Computed values

Ir self-diffusion along the coincidence interface of Ir(111) with β-Si3N4(0001), 25:3 lattice match, 30° rotation, strains of 3.2% and 3.2% in Si3N4
functional: r2SCAN
remark: this method missed its lab check; an idealized interface
E_vf of Ir: 0.29 eV
Ir self-interstitial formation energy: 0.81 eV